Simulation summary

K2Hg2IrO6 [C2/m, No. 12] | r²SCAN | sizes of spin moments (with spin-orbit coupling, Ir) 0.91 μB
BaFe2AmO5 [P4/mmm, No. 123] | r²SCAN+U | sizes of spin moments (with spin-orbit coupling, Fe) 3.65 μB | sizes of spin moments (with spin-orbit coupling, Am) 5.33 μB